La$_{4}$Si$_{2}$Sb [I$\bar{4}$2d, #122] was studied in r2SCAN, where its nearest-neighbour bond length d(La–Si) equals 3.05 Å and its nearest-neighbour bond length d(La–Sb) equals 3.22 Å.
Within r2SCAN, V$_{2}$SiC [P6$_{3}$/mmc, #194] is found to have a nearest-neighbour bond length d(V–C) of 2.03 Å and a nearest-neighbour bond length d(V–Si) of 2.52 Å.
orthorhombic AgLa2N [Cmcm] was studied in r2SCAN, where its nearest-neighbour bond length d(La–N) equals 2.54 Å and its minimum Ag–Ag interatomic distance equals 2.99 Å.
the Pr-Mn-Sn compound Pr$_{3}$Mn$_{4}$Sn$_{4}$ [Immm, #71] was studied in r2SCAN, where its nearest-neighbour bond length d(Mn–Sn) equals 2.78 Å and its nearest-neighbour bond length d(Pr–Sn) equals 3.26 Å.
Within r2SCAN+rVV10, LiTlPuBr$_{6}$ (lithium thallium plutonium bromide) [P$\bar{3}$1c, #163] is found to have a nearest-neighbour bond length d(Li–Br) of 2.75 Å, a nearest-neighbour bond length d(Pu–Br) of 2.76 Å and a nearest-neighbour bond length d(Tl–Br) of 3.23 Å.
Within r2SCAN, CrN [Pmmn] is found to have a nearest-neighbour bond length d(Cr–N) of 1.88 Å.
the Mg-Pt compound Mg$_{3}$Pt$_{5}$ [Cmmm, #65] was studied in r2SCAN, where its nearest-neighbour bond length d(Mg–Pt) equals 2.69 Å and its minimum Pt–Pt interatomic distance equals 2.75 Å.
TaRuGe (tantalum ruthenium germanide) [Ima2, #46] was studied in r2SCAN, where its nearest-neighbour bond length d(Ru–Ge) equals 2.51 Å and its nearest-neighbour bond length d(Ta–Ge) equals 2.67 Å.
Mn$_{4}$O$_{3}$F$_{5}$ [Imm2, #44] was studied in r2SCAN+U, where its nearest-neighbour bond length d(Mn–O) equals 1.88 Å and its nearest-neighbour bond length d(Mn–F) equals 2.03 Å.
Within r2SCAN, VNi$_{2}$P$_{2}$ (vanadium nickel phosphide) [P$\bar{3}$m1, #164] is found to have a nearest-neighbour bond length d(Ni–P) of 2.17 Å and a nearest-neighbour bond length d(V–P) of 2.52 Å.
Ru$_{6}$Al$_{5}$Si (ruthenium aluminum silicide) [Cmmm, #65] was studied in r2SCAN, where its nearest-neighbour bond length d(Ru–Si) equals 2.52 Å and its nearest-neighbour bond length d(Ru–Al) equals 2.54 Å.
Within r2SCAN+rVV10, C6H6ClCuNO3 [P-1] is found to have a nearest-neighbour bond length d(N–Cu) of 2.00 Å, a nearest-neighbour bond length d(H–Cl) of 2.17 Å and a nearest-neighbour bond length d(Cu–Cl) of 2.33 Å.